1. (101) tetragonal titanium diantimonide surface [I4/mcm, #140], film 8.7 angstroms in thickness: PBEsol mean nearest-neighbor separation 2.776 Å, separation of the film's two opposite outermost atomic planes 7.168 Å, minimum distance between any two atoms 2.746 Å